First-principles data

With r2SCAN+rVV10 with HSE06 band edges, we obtain for Ir(001)/β-gallia-structured Al$_2$O$_3$(100) a Schottky barrier Φ$_n$ of 3.24 eV.
With DFT-r2SCAN, we obtain for InCdMgBiO$_6$ (space group #146) a modulus of rigidity (G) of 64 GPa and a Young's modulus (Y) of 168 GPa.
With r2SCAN+rVV10 with HSE06 band edges, we obtain for orthorhombic SnS(100)/cubic GaAs(110) a barrier height for holes going from SnS to GaAs of 0.166 eV and a barrier height for electrons going from GaAs to SnS of 0.0888 eV.
Calculations on C (space group #227) with DFT-r2SCAN yield an energy released upon reaction with solid Ni of 0.00 eV per Ni atom and a relative mass increase Δm/m$_0$ for the first Ni uptake step of 0.0 %.
With r2SCAN+rVV10 with HSE06 band edges, we obtain for orthorhombic SrCaGe(100)/orthorhombic SrCaSi(100), lattice match 2 a barrier height for holes going from SrCaGe to SrCaSi of 0.0920 eV and a barrier height for electrons going from SrCaSi to SrCaGe of 0.107 eV.
Calculations on Pd on AlSb(001) with r2SCAN with HSE06 band edges (remark: this method failed a lab check: a barrier's change between two contacts on one III–V crystal; this method failed a lab check: a barrier's change between two nitrides or other such compounds on Si or Ge) yield a Schottky barrier Φ$_n$ of 0.774 eV and a Schottky barrier Φ$_p$ of 0.797 eV.
Calculations on fcc Th(111) grown on hexagonal CuS(0001) with r2SCAN+rVV10 yield an interface separation energy of 3.91 J m-2, a shortest distance across the interface of 2.73 Å and a work function of Th minus that of CuS of -0.161 eV.
With r2SCAN+rVV10 with HSE06 band edges, we obtain for cubic SrF$_2$(111)/tetragonal PtS(101), lattice match 2 a barrier height for holes going from SrF$_2$ to PtS of -4.42 eV and a barrier height for electrons going from PtS to SrF$_2$ of 3.08 eV.
Calculations on the WTe$_2$/PtSTe vdW heterojunction with HSE06 with r2SCAN's spin-orbit shift yield a calculated E$_g$(PtSTe) of 1.23 eV and a calculated E$_g$(WTe$_2$) of 1.14 eV.
With r2SCAN+rVV10, we obtain for fcc Au(111) grown on cubic GaP(111)B a shortest distance across the interface of 2.37 Å and a dipole potential step across the interface of -0.442 eV.
Calculations on rhombohedral YOF(01-12)/cubic Si(111), lattice match 2 with r2SCAN+rVV10 with HSE06 band edges yield a barrier height for holes going from YOF to Si of -3.42 eV and a barrier height for electrons going from Si to YOF of 2.12 eV.
With DFT-r2SCAN, we obtain for As in Cu at 750 K a Gibbs free energy of grain boundary segregation of -0.595 eV, an E$_{seg}$ at the most stable site of -0.862 eV and a volume change per dissolved impurity atom of 5.12 Å3.
With r2SCAN+U, we obtain for Fe$_2$LaRaO$_5$ (space group #51) a theoretical density of 7.26 g cm⁻³ and an energy relative to competing phases of 0 meV per atom.
With r2SCAN+rVV10, we obtain for R-3m MoB2(01-12) on P63mc InN(0001)B, fit 3 (remark: this method failed a lab check: work of separation) an interface separation energy of 3.52 J m-2.
Calculations on the In$_{0.3125}$Ga$_{0.6875}$As$_{0.75}$P$_{0.25}$–In$_{0.5}$Al$_{0.5}$P heterointerface on GaAs(001) with HSE06+SOC yield a barrier height for electrons going from In$_{0.3125}$Ga$_{0.6875}$As$_{0.75}$P$_{0.25}$ to In$_{0.5}$Al$_{0.5}$P of 0.298 eV, a barrier height for holes going from In$_{0.3125}$Ga$_{0.6875}$As$_{0.75}$P$_{0.25}$ to In$_{0.5}$Al$_{0.5}$P of 0.740 eV, a calculated E$_g$(In$_{0.3125}$Ga$_{0.6875}$As$_{0.75}$P$_{0.25}$) of 1.16 eV and a calculated E$_g$(In$_{0.5}$Al$_{0.5}$P) of 2.20 eV.
Calculations on tetragonal MgF$_2$(100) grown on tetragonal ZrO$_2$(100), lattice match 2 with r2SCAN+rVV10 yield an interface separation energy of 0.941 J m-2, a shortest distance across the interface of 1.93 Å and a dipole potential step across the interface of 1.15 eV.